Relaxed structures from a DFT study of the reaction CH3CH2I* → CH3CHI* + H* on Rh(111) precovered with 3.0 CH2CHCH2 per nm²

They can include metastable forms and reference structures, such as a clean host or a free molecule. Learned potentials proposed many of the starting structures, and made any amorphous part.

A slab (C9H15Rh64), relaxed in rev-vdW-DF2 with the first 32 atoms held:
88
Lattice="10.7803 0 0 -5.3901 9.336 0 0 0 25" pbc="T T F"
Rh 0 1.556 6
Rh 2.695 1.556 6
Rh 5.39 1.556 6
Rh 8.085 1.556 6
Rh -1.347 3.89 6
Rh 1.347 3.89 6
Rh 4.043 3.89 6
Rh 6.738 3.89 6
Rh -2.695 6.224 6
Rh 0 6.224 6
Rh 2.695 6.224 6
Rh 5.39 6.224 6
Rh -4.043 8.558 6
Rh -1.348 8.558 6
Rh 1.348 8.558 6
Rh 4.043 8.558 6
Rh 1.347 0.778 8.2
Rh 4.043 0.778 8.2
Rh 6.738 0.778 8.2
Rh 9.433 0.778 8.2
Rh 0 3.112 8.2
Rh 2.695 3.112 8.2
Rh 5.39 3.112 8.2
Rh 8.085 3.112 8.2
Rh -1.347 5.446 8.2
Rh 1.347 5.446 8.2
Rh 4.043 5.446 8.2
Rh 6.738 5.446 8.2
Rh -2.695 7.78 8.2
Rh 0 7.78 8.2
Rh 2.695 7.78 8.2
Rh 5.39 7.78 8.2
Rh 1.338 2.34 10.345
Rh 8.075 0.007 10.399
Rh 4.045 2.33 10.358
Rh 6.749 2.334 10.367
Rh 9.416 2.34 10.386
Rh -2.692 4.679 10.398
Rh -0.023 4.668 10.376
Rh 2.681 4.687 10.373
Rh 5.399 4.672 10.356
Rh -4.044 7.011 10.387
Rh -1.357 7.001 10.359
Rh 1.34 7.008 10.386
Rh 4.028 7.008 10.36
Rh -2.704 9.328 10.37
Rh 0.009 9.323 10.392
Rh 5.383 9.326 10.381
Rh 0.021 1.559 12.499
Rh 2.692 1.587 12.508
Rh 5.37 1.579 12.523
Rh 1.355 3.889 12.506
Rh 4.034 3.891 12.521
Rh 6.696 3.913 12.51
Rh -0.035 6.215 12.498
Rh 5.352 6.212 12.506
Rh -1.358 8.585 12.503
Rh 4.038 8.566 12.503
Rh 8.082 1.574 12.619
Rh 2.679 6.212 12.627
Rh -2.726 6.254 12.634
Rh -1.337 3.89 12.723
Rh -4.066 8.588 12.72
Rh 1.317 8.55 12.736
C 8.343 1.925 14.688
C 8.66 3.349 14.733
C 2.469 6.492 14.703
C -2.974 6.671 14.695
C 2.142 7.912 14.743
C -3.217 8.111 14.714
C -0.797 3.865 14.801
C 0.815 8.423 14.81
C -4.51 8.7 14.809
H -2.352 8.761 14.903
H 9.164 1.276 15.027
H 0.028 3.172 15.004
H 7.83 4.025 14.963
H 1.668 5.821 15.044
H 6.95 6.073 15.044
H 0.005 7.71 15.005
H 2.963 8.599 14.974
H 3.442 6.227 15.137
H 5.424 8.056 15.075
H 6.029 0.084 15.22
H 0.799 0.399 15.155
H 7.384 1.671 15.155
H -0.634 4.875 15.183
H -2.034 6.371 15.174
